When a Na-for-Rb substitution in Rb₂LiCrBr₆ [P3̄m1, #164] (1 in every 6 substituted) is calculated with HLE17, the total magnetic moment per cell is 9 Bohr magnetons and the maximum local spin moment is 3.356 Bohr magnetons.

We ran PET-OMat-S (machine-learned potential) on SnTe₅ [Cmcm, #63] (remark: doubtful: it includes the strain energy of another functional's geometry) and found that its ΔEf is 0.05 eV per atom.

We ran GGA-PBEsol on CaMgLa₂ [P4/mmm, #123] and found that its compression modulus is 27 GPa.

We ran r²SCAN on a neutral Ni-on-Pt antisite defect in CaNiPt₃O₈ [R3̄m, #166] (relative to the pure elements, supercell of 26 atoms) and found that its defect formation energy is -0.66 eV.

We ran SCAN+rVV10 on a neutral Se-on-S antisite (next to 3 Sn) in TaSn2S2Se4 [P3m1] (36-atom cell, from the pure elements) (remark: doubtful: it includes the strain energy of another functional's geometry) and found that its defect formation energy is 0.28 eV.

We ran MS-PBEl on the (100) facet of SiGe [C2, #5] (slab thickness 12.3 Å, H-passivated) and found that its IP is 4.85 eV.

We ran GGA-PBEsol on a neutral vacancy on the Cd sublattice (site 3 of 5) in MgCd₅SeTe₅ [Pm, #6] (supercell of 24 atoms) (remark: doubtful) and found that its total magnetic moment per cell is 0.278 Bohr magnetons and its maximum local spin moment is 0.048 Bohr magnetons.

We ran HSE on Sr4Ca4La8In15Sn [R3m] and found that its DOS near EF (about ±0.4 eV) is 0.532 states/eV per atom.

We ran r²SCAN on IrNiCuAl [F4̄3m, #216] and found that its volume is 12.3 A^3/atom.

We ran DFT-LDA on Ge₅Si₉C₂ [Pmm2, #25] and found that its DOS near EF (about ±0.4 eV) is 0.057 states/eV per atom.

We ran r²SCAN on the (100) surface of Ru2NiCuAl4 [I4mm] (8.0 Å film) and found that its surface energy σ is 2.09 J m⁻².

When the (101̄0) facet of YbFe₂ [P6₃/mmc, #194] (4.3-Å-thick slab) is calculated with PET-OMat-S (machine-learned potential), the surface energy σ is 1.26 J m⁻².

When Cs₂RbAsF₆ [Fm3̄m, #225] is calculated with HSE, the computed largest eigenvalue gap in the neighborhood of the Fermi level is 5.752 eV and the computed energy separation between the highest filled and lowest empty states is 5.752 eV.

When Rb₂PBr₅ [I4mm, #107] is calculated with GGA-PBEsol, the minimum optical phonon frequency ω_min at the Γ point (imaginary modes negative) is 25.73 cm-1, the orientationally averaged electronic relative permittivity εr,∞ is 3.675, the directionally averaged long-wavelength refractive index is 1.917 and the birefringence (ne − no) is -0.235.

We ran AM05 on a neutral vacancy on the O sublattice (site 3 of 5) in ScAgH₄Cr₂O₁₀ [P1̄, #2] (supercell of 36 atoms) (remark: doubtful: differences from other cells or methods may come from unequal k-meshes, smearings or other settings) and found that its maximum local spin moment is 0.969 Bohr magnetons.

When Au₅Ag₄In₂ [Pbam, #55] is calculated with HSE, the DOS near EF (about ±0.4 eV) is 0.216 states/eV per atom.

When the (110) surface of Pd2InAl [P4/mmm] (17.3 Å film) is calculated with DFT-LDA (remark: doubtful), the WF is 4.85 eV.

We ran HSE on the (010) facet of Ta₃Mo [Immm, #71] (4.6-Å-thick slab) and found that its DOS near EF (about ±0.2 eV) is 1.052 states/eV per atom.

When the (110) surface of Ti2Ni [Cmcm] (8.5 Å film) is calculated with r²SCAN, the surface energy σ is 2.26 J m⁻².

When a neutral interstitial H atom in Mn₂FeGa [P4/mmm, #123] (supercell of 32 atoms) is calculated with GGA-PBEsol, the largest displacement of a host atom is 0.137 Å.

We ran WC on a (100)-cut slab of Pb₄CdTe₅ (roughly 8 Å in thickness, a {322} face of the cubic parent, outermost tellurium substituted with selenium) and found that its computed minimum direct band gap is 0.547 eV.

When Sn substituting for Ga (site 2 of 2) in MgScIr4Ga2 [P4/mmm] (25% Sn) is calculated with DFT-LDA, the DOS near EF (about ±0.4 eV) is 0.161 states/eV per atom.

When a neutral Pd-on-Ga antisite defect in Zr₂Pd₂Cu₂GaAl [P4̄m2, #115] (supercell of 32 atoms) is calculated with HSE, the DOS near EF (about ±0.4 eV) is 0.393 states/eV per atom.

When PtCuAl [P3̄m1, #164] is calculated with r²SCAN+SOC, the DOS near EF (about ±0.2 eV) is 0.300 states/eV per atom.